{"formula": "SiMe3(NMe2) adsorbed on β-Si3N4(0001) with 6.0 F and 6.0 NH per nm²", "case": "0.67 intact molecules per nm²", "xc": "HSE06-D3//r2SCAN+rVV10", "remark": "not checked against measurements", "ΔE_ads (negative means binding) [eV]": -0.57}